rev-vdW-DF2//r²SCAN+rVV10 predicts that MoO2Br2 adsorbed on a full inhibitor layer of aniline (bound by aniline + OH* → C6H6N* + H2O; 4.5 per nm²), less one molecule per cell, on amorphous Al2O3 with 7.2 OH per nm² (1.11 nm² cell) (remark: not checked against measurements; one patch of a glass that a learned potential made; the slab has a lower form) has a non-dissociative adsorption energy (negative if bound) of -0.48 eV.